[PET-MAD-S 1.6 (machine-learned potential)] Cd₅Cu (space group P4/mmm, No. 123), lattice parameters set to Au₅Cu values (remark: without LO-TO splitting): highest-frequency Γ mode without LO–TO splitting = 210 1/cm
[hybrid DFT (HSE06)] SnGe (space group P3m1, No. 156), (11-20) in-plane biaxial strain of +1.5%: calculated band gap = 0.2 eV
[optPBE-vdW] RuCuBi₂O₆ (space group R3, No. 146), at 6 gigapascals (remark: not the ground state): net spin moment = 0.3 μ_B/atom
[DFT (LDA)] BaPtGa₃ (space group I4mm, No. 107): average volume per atom = 21 A^3/atom